{"formula": "Ni3Gd2Tb2", "sg": "P-3", "xc": "PBE+U", "V/N [Å^3/atom]": 22}
{"formula": "NiCoFe4", "sg": "Amm2", "xc": "MACE-MPA-0 (machine-learned potential)", "V/N [Å^3/atom]": 12}